| Compound | Symmetry | Functional | Mean hole mass in r2SCAN [mₑ] | Density-of-states mass of the electrons [mₑ] | Electron mass in the lightest direction [mₑ] | Electron mass in the heaviest direction [mₑ] | Electrons' distance to the next band at their edge [eV] | Density-of-states mass of the holes [mₑ] |
|---|---|---|---|---|---|---|---|---|
| TlHS | No. 87 | a calculation of effective masses (r²SCAN on HSE06's structure, without spin-orbit coupling) | 0.48 | 0.62 | 0.35 | 0.42 | 0.00 | 0.50 |
| SrSeS | Ima2 | a calculation of effective masses (r²SCAN on HSE06+D3's structure, without spin-orbit coupling) | 0.51 | 2.06 | 0.38 | 1.88 | 0.94 | 0.63 |
| Zn3CaO4 | No. 121 | a calculation of effective masses (r²SCAN on HSE06's structure, without spin-orbit coupling) | 3.04 | 0.29 | 0.30 | 0.30 | 3.61 | 3.34 |
| ordered Ba0.5Sr0.5O | No. 194 | a calculation of effective masses (r²SCAN on HSE06's structure, without spin-orbit coupling) | 1.25 | 1.59 | 0.61 | 0.74 | 1.08 | 1.43 |
| ZnK2O2 | No. 72 | a calculation of effective masses (r²SCAN on HSE06's structure, without spin-orbit coupling) | 5.36 | 0.39 | 0.35 | 0.45 | 3.49 | 7.77 |
| ordered Mg0.5Zn0.5O | No. 26 | a calculation of effective masses (r²SCAN on HSE06's structure, without spin-orbit coupling) | 2.86 | 0.30 | 0.30 | 0.32 | 4.09 | 5.94 |
| Ag4P2S7 | C2/c | a calculation of effective masses (r²SCAN on HSE06's structure, without spin-orbit coupling) | 1.44 | 0.39 | 0.31 | 0.46 | 0.53 | 2.39 |
| lead indium niobate | No. 8 | a calculation of effective masses (r²SCAN on HSE06's structure, without spin-orbit coupling) | 0.88 | 0.49 | 0.43 | 0.57 | 0.66 | 0.96 |
| HgRb2O2 | No. 139 | a calculation of effective masses (r²SCAN on HSE06's structure, without spin-orbit coupling) | 3.87 | 3.13 | 1.01 | 1.27 | 2.73 | 7.11 |